Q: What does r2SCAN+rVV10 give for a single Cl atom on pristine freestanding graphene (at the saddle point for passage through the sheet) (remark: bonds of the sheet break open)?
A: The net spin moment is 1 μB.

Task: estimate the r2SCAN-D4//ωB97X-D3(BJ) result for the gas-phase dissociative ionization e⁻ + MoO2(NH2)(iPr-amd) → MoO2(NH2) + iPr-amd⁺ (rearranged) + 2 e⁻ (iPr-amd: N,N'-diisopropylacetamidinato) (remark: not checked against measurements).
Answer: thermochemical threshold energy at 0 K 9.42 eV

Q: What does r2SCAN+rVV10 give for the etch step *In + *OH + HF(g) + HF(g) → *In-F + HF(g) + H2O(g) (HF turning OH into H2O, with a second HF as the proton's relay) on hydroxylated bixbyite In2O3(111) with 3.4 bridging OH per nm² (A_cell = 1.78 nm²) (remark: the saddle covers only a later part of the step; the saddle may be that of another motion)?
A: The zero-point correction to the activation barrier (from the start of the path) is -0.03 eV and the zero-point correction to the transition-state energy (relative to the separated reactants) is 0.18 eV.

Task: estimate the DFT-r2SCAN result for carbon incorporated on the oxygen sublattice complexed with tin incorporated on the hafnium sublattice in monoclinic hafnia (P21/c, monoclinic) (at the O site with 4 Hf neighbors (average distance 2.20 Å), spin moment 1 μB in the -1 charge state and 0 μB in the -2 charge state) (remark: one charge is never the lowest (negative U); the host also self-traps holes; from an extrapolated curve; such barriers missed their lab check, and real ones can be far lower).
Answer: classical capture barrier from the configuration-coordinate curves (hole capture at charge -2) 0.58 eV

Q: What does ωB97M-V/SMD//B3LYP-D4 give for the first intermediate in the aqueous oxidation of the Ge-Si bond of Ge(OH)3-SiH3 (a cluster model of SiGe) by H2O2 with HCl (3 further explicit waters, etchant at 1 mol/L, its parts already together, multistep oxidation; at this point: with the bond broken and nothing in its place)?
A: The intrinsic atomic orbital charge on the central Ge is 0.89 e and the intrinsic atomic orbital charge on the leaving Si is 1.02 e.

Task: estimate the DFT-r2SCAN result for the recoil ejection of GeCl from the surface of germanium (100) (clean p(2×2) asymmetric-dimer starting surface, HCl uptake 0.8 nm⁻²) (GeCl group with 3 Ge–Ge bonds to the solid and its Ge at 2.04 Å below the outermost atom, launched as a whole along the outward normal, 1.28 nm² surface cell, T = 0 K).
Answer: mean length of its Ge-Ge bonds to the surface (before the kick) 2.48 Å, Ge-Cl bond length within the group (before the kick) 2.20 Å and total Bader charge of the group (before the kick) -0.10 e

Q: What does ωB97M-V/C-PCM//B3LYP-D4 give for HF-induced Mo–N bond rupture in the oxidized molybdenum nitride surface model MoO2(OH)-NHMoO2OH under aqueous conditions (pathway with the entering group first bound to the metal, at 1 M etchant with 3 more explicit waters) (remark: this method missed its lab check; the change with temperature is unreliable; the metal has fewer neighbors than in many solids, so may react far more easily than its film; the metal may hold too few waters; ωB97M-V's barriers on metals are below measured ones; forms with a further bridge, which can be much lower, were left out)?
A: The log10 of the Eyring rate per bond in s⁻¹ (80 °C, 1 mol/L of etchant) is 10.2.

Task: estimate the DFT-r2SCAN result for a Ga atom (neighbours O at 1.84, 1.85, 1.86 and 1.98 Å; nearest metal In at 2.99 Å; 2.72 Å from the defect) at interstitial H (charge +1; as a hydroxyl; nearest metals In at 2.6 Å, In at 2.7 Å, Ga at 2.7 Å, In at 2.8 Å and In at 3.0 Å) in amorphous phase of In-Ga-Zn-O with 2:1:2 cation stoichiometry (remark: such values missed their lab check; a learned potential made the glass).
Answer: quadrupole coupling C_Q of ⁷¹Ga 32.5 MHz and field-gradient asymmetry η 0.25

Q: What does r2SCAN molecular dynamics give for one impact of a neutral 50 eV Ar atom on restructured variant of non-crystalline Si3N4 carrying both NH and F (θ = 30°, impact parameters 0.63 Å to N at 1.0 Å below the top and 1.27 Å to H at 0.8 Å below the top, T = 0 K, depth z positive into the slab from the highest host atom, z < 0 above it) (remark: one trajectory, not a mean; a learned potential made the glass)?
A: The kinetic energy of the projectile (at 0.8 fs) is 50.00 eV, the kinetic energy of the projectile (at 5 fs) is 49.93 eV, the kinetic energy of the projectile (at 9.2 fs) is 49.68 eV, the kinetic energy of the projectile (at 13.4 fs) is 49.07 eV, the kinetic energy of the projectile (at 17.7 fs) is 46.51 eV and the kinetic energy of the projectile (at 22.2 fs) is 36.03 eV.

Q: What does HSE06 + one-dimensional multiphonon theory give for an indium substitutional complexed with an indium substitutional in diamond cubic silicon (Fd-3m, cubic) (overall spin moment 0 μB when the defect charge is 0, 1 μB when it is -1) (remark: from an extrapolated curve; such values missed their lab check badly, and real capture can be far faster)?
A: The direct multiphonon capture cross-section at 300 K (electron capture at charge 0) is 7.4e-17 cm², the direct multiphonon capture cross-section at 150 K (electron capture at charge 0) is 6.8e-17 cm², the direct multiphonon capture cross-section at 450 K (electron capture at charge 0) is 6.8e-17 cm², the direct multiphonon capture coefficient at 300 K (electron capture at charge 0) is 1.5e-09 cm³/s and the activation energy of the capture cross-section near 300 K (electron capture at charge 0) is 0.00 eV.

Q: What does DFT-r2SCAN give for an In atom (bonded to 5 O; 2.96 Å from the defect) at an O vacancy with one H 3.1 Å away (charge -1; as H on metal; the missing O was bonded to 2 Ga and 1 Zn; the metals nearest to the vacant site are In at 1.8 Å, Zn at 2.1 Å, Ga at 2.7 Å, In at 3.0 Å and Ga at 3.1 Å) in amorphous phase of In-Ga-Zn-O with 1:1:2 cation stoichiometry (remark: not checked against measurements; a learned potential made the glass; it may ionize in a larger cell; metals trap two of the electrons, and in HSE06 such forms are almost never as stable as charge +1; without the cell's charged background, about 0.2 eV higher per unit of positive charge; with the core hole its sign may differ)?
A: The initial-state In 1s binding-energy shift (relative to its element's mean in the defect-free film) is -0.64 eV and the initial-state In 1s binding-energy shift (relative to the same atom without the defect) is -0.12 eV.

Q: What does LAK with a full core hole on r2SCAN geometries give for an O atom (neighbours Ga at 1.83 Å (which has 4 O), Ga at 1.88 Å (5 O), Ga at 2.03 Å (5 O)) in amorphous Ga2O3 (defect-free, quenched sample 5, 1 eV broadening, energy scale calibrated to ZnO's measured peak) (remark: such values missed their lab check; a learned potential made the glass)?
A: The onset of the O K-edge absorption (where the cross-section reaches 0.25 Mb) is 532.89 eV, the centroid of the O K-edge absorption (over 528 to 548 eV) is 538.87 eV, the peak energy of the O K-edge absorption (1st of 3 peaks) is 534.5 eV, the peak energy of the O K-edge absorption (2nd of 3 peaks) is 539.8 eV and the peak energy of the O K-edge absorption (3rd of 3 peaks) is 543.8 eV.

Task: estimate the DFT-HSE06 result for tin incorporated on the silicon sublattice complexed with zirconium incorporated on the silicon sublattice in low quartz (silicon dioxide) (charge +1, spin 1/2, about C1 symmetry, nucleus: Sn with 4 O at 1.90 to 2.01 Å, part of the defect, 2.01 Å from the atom with the most spin) (remark: the isotropic part lacks core polarization).
Answer: principal ¹¹⁹Sn hyperfine value (smallest in size) 408 MHz, principal ¹¹⁹Sn hyperfine value (middle in size) 416 MHz and principal ¹¹⁹Sn hyperfine value (largest in size) 452 MHz

Task: estimate the DFT-r2SCAN result for silver diffusion by exchange with a vacancy in NbC (niobium monocarbide) (Fm-3m, cubic) (replacing niobium, with a niobium-site vacancy as its partner) (remark: not checked against measurements; an upper bound; activation energies built on it missed their lab check).
Answer: migration barrier (in all three dimensions) 3.47 eV and top of the highest hop in which the guest moves (above the lowest guest-vacancy pair) 2.29 eV

Q: What does DFT-HSE06 give for aluminum incorporated on the zirconium sublattice complexed with titanium incorporated on the hafnium sublattice in ordered Hf0.5Zr0.5O2 (Pc, monoclinic) (polar orthorhombic phase, Hf and Zr in alternate (001) planes, charge -2, spin 1/2, about C1 symmetry, nucleus: Zr with 7 O at 2.05 to 2.23 Å, 3.4 Å from the atom with the most spin)?
A: The net spin on the atom (in its Voronoi cell) is 0.003 electrons, the net s spin on the atom (in its PAW sphere) is 0.001 electrons and the net d spin on the atom (in its PAW sphere) is 0.002 electrons.

Task: estimate the LAK on r2SCAN geometries result for wurtzite CdS (P63mc) with I on 1.39% of the S sites (2.8×10²⁰ cm⁻³) (periodic array of neutral dopants, at the undoped r2SCAN+rVV10 lattice, no spin-orbit coupling) (remark: not checked against measurements).
Answer: Fermi level above the conduction band edge (undoped host with as many electrons in rigid bands) 0.625 eV and density of states at the Fermi level (undoped host with as many electrons in rigid bands) 8.5e+20 per eV per cm³

Q: What does rev-vdW-DF2 give for a bilayer of H-MoSeTe (Se-Mo-Te from the bottom) on H-MoSeTe (Te-Mo-Se from the bottom) in AbA AbA stacking (sites lettered from the bottom, anions in capitals) (remark: not checked against measurements; sensitive to the choice of valence shells)?
A: The energy relative to AbA BcB stacking is 91.54 meV per unit cell and the interlayer spacing between the facing atomic planes is 3.756 Å.

Q: What does B3LYP-D4/C-PCM with no outer waters give for the monoanion [Sb(C6H5O7)(OH)3]⁻ in water solution (octahedral, singlet, ligand bound by 1 alcohol O and 2 carboxyl O, protonated at carboxyl O; ligand, in any protonation state: citrate)?
A: The O-H bond length of the most positive H is 0.973 Å, the zero-point energy is 416.9 kJ/mol and the coordination number of Sb is 6.

Task: estimate the PBEsol on r2SCAN geometries result for Sb at an W site in a-W36Si14N50 (averaged over sites) (remark: not checked against measurements; a learned potential made the glass; only 1 site gave a value; sites were chosen for an easy hop of the host's atom).
Answer: binding energy to a neighbouring W vacancy (positive if they attract) 0.80 eV and activation energy of the vacancy hop relative to W's own (barrier difference less binding) -0.51 eV

Task: estimate the HSE06 on r2SCAN geometries result for an O atom (bonded to 3 Ga; 3.33 Å from the defect) at interstitial H (charge +1; as a hydroxyl; nearest metals Ga at 2.3 Å, Ga at 2.5 Å, Ga at 2.5 Å, Ga at 2.7 Å and Zn at 2.8 Å) in amorphous Ga-Zn oxide (Ga:Zn = 2:1) (remark: such values missed their lab check; a learned potential made the glass; includes a lasting rearrangement of the glass).
Answer: quadrupole coupling C_Q of ¹⁷O 5.80 MHz

Q: What does r2SCAN+rVV10 give for a free-standing (001) slab of polar orthorhombic (Pca21) Hf0.5Zr0.5O2 with 6 cation layers (polar along c, Hf and Zr alternating plane by plane, 1×2 supercell, 2 OH⁻ added to the positive end and 2 H⁺ added to the negative end of the polarization, 2 In replacing Hf and 1 missing O per 53 Å² cell, dopants placed in the middle layers) (remark: not checked against measurements; includes a rearrangement of a face)?
A: The solution energy (taking up bixbyite In2O3 and giving off monoclinic HfO2) is 0.252 eV per In.

Q: What does harmonic transition-state theory on rev-vdW-DF2 give for the decomposition CH3NC(CH2)NCH2* → CH3NC(CH2)N* + CH2* on θ-CuAl2(101) with Al/Cu termination (remark: this method missed its lab check on barriers)?
A: The log10 of the forward rate constant in s⁻¹ (200 °C) is 0.5, the log10 of the forward rate constant in s⁻¹ (300 °C) is 2.8 and the log10 of the forward rate constant in s⁻¹ (400 °C) is 4.5.

Task: estimate the RPBE on rescaled r2SCAN geometries result for a free-standing 0.66 nm thick (101) film of Ru2Al3 (I4/mmm) (11 atomic layers, both faces Al-terminated and cut 0.58 Å above the next Al layer, 300 K, current along [010]) (remark: not checked against measurements).
Answer: ballistic conductance per width 4.51 G₀/nm, ballistic conductance per cross-sectional area 0.522 ×10¹⁵ S/m², ratio to the bulk's ballistic conductance per area 1.09 and ratio to the bulk's conductivity (at the same constant relaxation time) 0.730

Q: What does DFT-r2SCAN give for V_Cd at the Cd core of the 30° Shockley partial dislocation in CdTe (cadmium telluride) (F-43m, cubic) (Burgers vector 1/6⟨112⟩, line along ⟨110⟩, glide plane (111), core structure: glide set, unreconstructed, one defect per 18.5 Å of line) (remark: this method missed its lab check in Si; includes the potential of a charged line, which depends on the cell)?
A: The binding energy to the dislocation (positive if they attract, Fermi level 0.36 eV above the valence band) is 1.33 eV and the binding energy to the dislocation (positive if they attract, Fermi level 1.12 eV above the valence band) is 1.33 eV.